DFT results

| Formula | Space group | Case | Functional | Result | experiment |
|---|---|---|---|---|---|
| Cu2Au3(110) surface | I4/mmm | slab thickness = 8.0 Å | MACE-MPA-0 (machine-learned potential) | surface energy 0.97 J/m2 | Cu0.4Au0.6 (alloy): mean surface energy = 0.91 J/m² (1123 K) |
| La6HfSc2 | Immm | - | PET-OMat-S (machine-learned potential) | shear modulus (Hill average) 15.38 GPa; Young's modulus (Hill average) 39.57 GPa; highest zone-centre vibration of the computed cell 145.4 cm⁻¹; energy of mixing from La2Sc and La2Hf in the Immm structure -2.820 meV/atom; Poisson's ratio (Hill average) 0.287; longitudinal speed of sound in a polycrystal 2.850 km/s | - |
| cesium zirconate | Cmcm | - | DFT-r2SCAN | lattice constant a 11.36 Å; lattice constant b 7.721 Å; lattice constant c 5.955 Å | - |
| Cr5B2Ge | I4/mcm | V_Cr⁰ (3-fold site), 32-site supercell | r²SCAN+rVV10 | density of states within about 0.4 eV of the Fermi level 0.838 states/eV per atom | - |
| ZnRhY(10-10) surface | P-62m | slab thickness = 6.1 Å | MS-PBEl | density of states within about 0.2 eV of the Fermi level 0.551 states/eV per atom | - |
| Sn6Cu3Co | P2_1/c | - | DFT (LDA) | density of states within about 0.4 eV of the Fermi level 0.478 states/eV per atom | - |
| Ge2As2Te5 | P-3m1 | - | r²SCAN+rVV10 | lattice constant a 4.112 Å; lattice constant c 16.82 Å | a = 4.084, c = 17.01 Å (trigonal) |
| GaIn3As3Sb | Pm | Hf_In (next to 2 As and 2 Sb), substituted fraction x = 1/12 | DFT-r2SCAN | lattice constant a 7.515 Å; lattice constant b 4.308 Å; lattice constant c 7.548 Å; mean distance from the doped site to its 4 nearest neighbours 2.678 Å; change in volume per atom 0.450 % | - |